Computed values

LiZnPO4 (I-4) was studied in PET-OMAD-S+D3(BJ) (machine-learned potential) (remark: without LO-TO splitting), where its highest phonon wavenumber at q = 0 (without LO–TO splitting) equals 1006 1/cm.
Within HSE06, Ti4Cr (I4/m) (+3% biaxial strain in the (001) plane) is found to have a calculated band gap Eg of 0.0 eV.